{"formula": "CrHgO4", "sg": "Cmcm", "xc": "DFT-r2SCAN", "magnetic moment [μB per atom]": 0.00}
{"formula": "Gd8AgGa7O24", "sg": "P21/c", "xc": "DFT-r2SCAN", "remark": "the magnetic order is undecided", "magnetic moment [μB per atom]": 0.00}
{"formula": "InHg2As2Se6", "sg": "P-42c", "xc": "r2SCAN+rVV10", "magnetic moment [μB per atom]": 0.00}
{"formula": "VMg2BiO6", "sg": "Pnma", "xc": "DFT-r2SCAN", "magnetic moment [μB per atom]": 0.00}